Si2BP (space group I-42d), (1 0 1) slab / r²SCAN+rVV10 / E_surf 1.97 J m⁻²
MoTiN2 (space group P63/mmc) / time-dependent r²SCAN / position of the main maximum of −Im(1/ε) in TD-DFT 27.0 eV
SnTe (tin telluride) (space group Pnma), temperature: 600, bands: hse06, carriers: electrons, doping: 19 / strained cells' levels (r²SCAN, without spin-orbit coupling) / electron DP constant 4.4 eV
Ni5Mn (space group Cmmm) / r²SCAN / magnetization M 1.17 μB per atom